We ran DFT (r2SCAN) on Sr₃Fe₃N₅ (P1̄, triclinic) and found that its 11 component of the elastic stiffness tensor in Voigt notation is 168 GPa, its 12 component of the elastic stiffness tensor in Voigt notation is 69.2 GPa, its 13 component of the elastic stiffness tensor in Voigt notation is 58.0 GPa, its 22 component of the elastic stiffness tensor in Voigt notation is 164 GPa, its 23 component of the elastic stiffness tensor in Voigt notation is 81.8 GPa and its 33 component of the elastic stiffness tensor in Voigt notation is 166 GPa. We ran DFT (r2SCAN) on ScPtSi₃ (P2/m, monoclinic) and found that its 46 component of the elastic stiffness tensor in Voigt notation is 8.6 GPa.